{"formula": "tantala", "sg": "#65", "xc": "WC", "remark": "doubtful: it includes the strain energy of another functional's geometry", "relative energy E_rel (reference: Pbam structure) [meV atom⁻¹]": -93.26}